Computed values

According to r2SCAN meta-GGA, (Zn, Ge)-codoped w-AlN with Zn on 25% and Ge on 25% of cation sites (cell relaxed to zero stress, single Al24Zn12Ge12N48 SQS, all units switched together via the layered hexagonal phase) (remark: the same calculation in r2SCAN+rVV10 missed its lab check; real films switch at far lower fields) has an intrinsic coercive field from the maximum slope of the switching path, forward of 42.8 MV/cm and an intrinsic coercive field for backward switching, from the steepest slope of the energy path of 40.8 MV/cm.

At the binary-encounter-Bethe (BEB) theory on G0W0 levels//ωB97X-D3(BJ) level, gaseous Ta(O)Me2 (name: dimethyloxotantalum) (remark: not checked against measurements) shows an electron-impact ionization rate constant (Maxwellian EEDF, Te = 2 eV) of 5.3e-16 m³/s, an electron-impact ionization rate constant (Maxwellian EEDF, Te = 3 eV) of 3.6e-15 m³/s, an electron-impact ionization rate constant (Maxwellian EEDF, Te = 5 eV) of 2.1e-14 m³/s and an electron-impact ionization rate constant (Maxwellian EEDF, Te = 10 eV) of 1e-13 m³/s.

According to r2SCAN meta-GGA, the Ru_Mo–S_Mo defect pair in cubic molybdenum (Im-3m) (108-site supercell, pair separation 4.65 Å, ideal site separation 4.46 Å, 1 common host neighbor) has a change in relaxation volume upon pair formation of -0.1 Å³, a largest displacement among the host lattice atoms of 0.05 angstrom, a q_Bader(Ru) of -0.82 e, a closest Ru-Mo contact of 2.74 angstrom, a Ru off-site displacement of 0.00 angstrom and a q_Bader(S) of -1.03 e.

At the r2SCAN ΔSCF on r2SCAN+rVV10 geometries level, a surface Al atom (bonded to H and 3 O; 0.6 Å above the adsorbate-free surface's top heavy atom) beside the adsorbed product of the step H2 → H* + H* (H2 dissociates at a bond to H) on bare α-Al2O3(0001) (coverage 0.73 per nm²) (remark: the product may have lower forms) shows an Al 2p3/2 CLS relative to the substrate component of -0.62 eV, an initial-state contribution to the Al 2p3/2 core-level shift relative to the substrate peak of -1.05 eV and a final-state contribution to the Al 2p3/2 core-level shift relative to the substrate peak of 0.43 eV.